Calculated properties

the gas-phase dissociative ionization e⁻ + AsH2(NiPr2) → AsH2⁺ + NiPr2 + 2 e⁻ by PBE0-D3(BJ)//ωB97X-D3(BJ) (remark: not checked against measurements) → thermochemical threshold energy at 0 K 11.57 eV
gas-phase dissociative ionization e⁻ + Cu(nacnac)(NCMe) → Cu(nacnac) + MeCN⁺ + 2 e⁻, NCMe: acetonitrile, nacnac: N,N'-dimethyl-2,4-pentanediiminato by B2GP-PLYP-D3(BJ)//ωB97X-D3(BJ) (remark: not checked against measurements) → thermochemical threshold energy at 0 K 13.11 eV
gas-phase reaction SnH3(hmds) + e⁻ → SnH3⁻ + hmds, hmds: bis(trimethylsilyl)amido by PBE0-D3(BJ)//ωB97X-D3(BJ) (remark: not checked against measurements) → thermochemical threshold energy at 0 K 1.45 eV
OsO2F2 + O⁻ channel of DEA to gaseous OsO3F2 by CCSD(T)//ωB97X-D3(BJ) (remark: not checked against measurements; some of this molecule's thresholds have a large triples correction) → thermochemical threshold energy at 0 K 2.24 eV
the gas-phase ion-pair formation e⁻ + LaH(OEt)2 → La(OEt)2⁺ + H⁻ + e⁻ by B2GP-PLYP-D3(BJ)//ωB97X-D3(BJ) (remark: not checked against measurements) → thermochemical threshold energy at 0 K 6.89 eV
gas-phase dissociative ionization e⁻ + CoCp(C4H6) → Co(C4H6)⁺ + Cp + 2 e⁻, ligand: butadiene by ωB97M-V//ωB97X-D3(BJ) (remark: not checked against measurements) → thermochemical threshold energy at 0 K 9.98 eV
gas-phase dissociative electron attachment e⁻ + Sb(NEtMe)2(OH) → Sb(NEtMe)2⁻ + OH by PBE0-D3(BJ)//ωB97X-D3(BJ) (remark: not checked against measurements) → thermochemical threshold energy at 0 K 2.48 eV
gas-phase electron-impact dissociative ionization TiF4(CO) + e⁻ → CO⁺ + TiF4 + 2e⁻ by CCSD(T)//ωB97X-D3(BJ) (remark: not checked against measurements) → thermochemical threshold energy at 0 K 14.14 eV
the gas-phase dissociative ionization e⁻ + Ta(NMe2)5 → Ta(NMe2)4 + NMe2⁺ (rearranged) + 2 e⁻ by ωB97M-V//ωB97X-D3(BJ) (remark: not checked against measurements) → thermochemical threshold energy at 0 K 8.59 eV
the gas-phase ion-pair formation e⁻ + SbMe2(tBu) → SbMe(tBu)⁺ + CH3⁻ + e⁻ by CCSD(T)//ωB97X-D3(BJ) (remark: not checked against measurements) → thermochemical threshold energy at 0 K 9.69 eV
gas-phase dissociative electron attachment e⁻ + ScCl2(OtBu) → ScCl(OtBu) + Cl⁻ by CCSD(T)//ωB97X-D3(BJ) (remark: not checked against measurements) → thermochemical threshold energy at 0 K 1.79 eV
the gas-phase dissociative electron attachment e⁻ + TeMe(OtBu) → Te(OtBu)⁻ + CH3 by r2SCAN-D4//ωB97X-D3(BJ) (remark: not checked against measurements) → thermochemical threshold energy at 0 K 0.27 eV
the gas-phase dissociative ionization e⁻ + GaMe3(py) → GaMe2(py)⁺ + CH3 + 2 e⁻, py: pyridine by PBE0-D3(BJ)//ωB97X-D3(BJ) (remark: not checked against measurements) → thermochemical threshold energy at 0 K 7.71 eV
gas-phase dissociative electron attachment e⁻ + MgPhCl → MgPh + Cl⁻ by r2SCAN-D4//ωB97X-D3(BJ) (remark: not checked against measurements) → thermochemical threshold energy at 0 K 1.21 eV
gas-phase dissociative ionization e⁻ + Si(NMe2)3(OEt) → Si(NMe2)2(OEt) + NMe2⁺ (rearranged) + 2 e⁻ by B2GP-PLYP-D3(BJ)//ωB97X-D3(BJ) (remark: not checked against measurements) → thermochemical threshold energy at 0 K 10.00 eV
gas-phase dissociative electron attachment e⁻ + MoOCl(NEtMe) → MoCl(NEtMe)⁻ + O by CCSD(T)//ωB97X-D3(BJ) (remark: not checked against measurements; a large triples correction; a ground state's spin is unsure) → thermochemical threshold energy at 0 K 5.56 eV
the gas-phase dissociative electron attachment e⁻ + Mg(iPr)2 → Mg(iPr) + iPr⁻ by B2GP-PLYP-D3(BJ)//ωB97X-D3(BJ) (remark: not checked against measurements) → thermochemical threshold energy at 0 K 2.34 eV
gas-phase dissociative ionization e⁻ + Fe(dmbd)(CO)3 → Fe(dmbd)(CO)2⁺ + CO + 2 e⁻, dmbd: 2,3-dimethylbutadiene by PBE0-D3(BJ)//ωB97X-D3(BJ) (remark: not checked against measurements; the double hybrid and the other functionals disagree; a ground state's spin is unsure) → thermochemical threshold energy at 0 K 8.37 eV
the gas-phase dissociative electron attachment e⁻ + NbCl5(OH2) → NbCl4(OH2) + Cl⁻ by CCSD(T)//ωB97X-D3(BJ) (remark: not checked against measurements) → thermochemical threshold energy at 0 K -0.64 eV
gas-phase dissociative electron attachment e⁻ + SiMe3(StBu) → SiMe3⁻ + StBu by CCSD(T)//ωB97X-D3(BJ) (remark: not checked against measurements) → thermochemical threshold energy at 0 K 2.96 eV
gas-phase ion-pair formation e⁻ + SbH2(OSiMe3) → SbH2⁻ + OSiMe3⁺ (rearranged) + e⁻ by CCSD(T)//ωB97X-D3(BJ) (remark: not checked against measurements) → thermochemical threshold energy at 0 K 8.19 eV
gas-phase ion-pair formation e⁻ + Si(nPr)(OMe)3 → Si(OMe)3⁻ + nPr⁺ (rearranged) + e⁻ by CCSD(T)//ωB97X-D3(BJ) (remark: not checked against measurements) → thermochemical threshold energy at 0 K 9.88 eV
the gas-phase ion-pair formation e⁻ + SeMe(tBu) → Se(tBu)⁻ + CH3⁺ + e⁻ by CCSD(T)//ωB97X-D3(BJ) (remark: not checked against measurements) → thermochemical threshold energy at 0 K 10.52 eV
the gas-phase dissociative electron attachment e⁻ + BCl2(iPr-amd) → BCl(iPr-amd) + Cl⁻, iPr-amd: N,N'-diisopropylacetamidinato by ωB97M-V//ωB97X-D3(BJ) (remark: not checked against measurements) → thermochemical threshold energy at 0 K 0.94 eV
gas-phase dissociative ionization e⁻ + WCl5(OtBu) → WCl5 + OtBu⁺ (rearranged) + 2 e⁻ by ωB97M-V//ωB97X-D3(BJ) (remark: not checked against measurements) → thermochemical threshold energy at 0 K 8.64 eV
the gas-phase ion-pair formation e⁻ + BH2(NiPr2) → BH2⁻ + NiPr2⁺ (rearranged) + e⁻ by ωB97M-V//ωB97X-D3(BJ) (remark: not checked against measurements; a ground state's spin is unsure) → thermochemical threshold energy at 0 K 9.95 eV
gas-phase dissociative electron attachment e⁻ + BMe2(OPh) → BMe2⁻ + OPh by B2GP-PLYP-D3(BJ)//ωB97X-D3(BJ) (remark: not checked against measurements; spin-contaminated) → thermochemical threshold energy at 0 K 5.25 eV
the gas-phase dissociative electron attachment e⁻ + VHEt3 → VHEt2 + C2H5⁻ by B2GP-PLYP-D3(BJ)//ωB97X-D3(BJ) (remark: not checked against measurements) → thermochemical threshold energy at 0 K 2.29 eV
pyridine⁺ + LaCl3 + 2 e⁻ channel of gas-phase electron-impact ionization of LaCl3(py), py: pyridine by PBE0-D3(BJ)//ωB97X-D3(BJ) (remark: not checked against measurements) → thermochemical threshold energy at 0 K 10.32 eV
gas-phase dissociative electron attachment e⁻ + MgCp(SiMe3) → Mg(SiMe3) + Cp⁻ by B2GP-PLYP-D3(BJ)//ωB97X-D3(BJ) (remark: not checked against measurements) → thermochemical threshold energy at 0 K 1.81 eV
gas-phase ion-pair formation e⁻ + SnMe3(OMe) → SnMe2(OMe)⁺ + CH3⁻ + e⁻ by CCSD(T)//ωB97X-D3(BJ) (remark: not checked against measurements) → thermochemical threshold energy at 0 K 9.43 eV
gas-phase dissociative electron attachment e⁻ + MgCl(NEtMe) → Mg(NEtMe)⁻ + Cl by PBE0-D3(BJ)//ωB97X-D3(BJ) (remark: not checked against measurements) → thermochemical threshold energy at 0 K 3.68 eV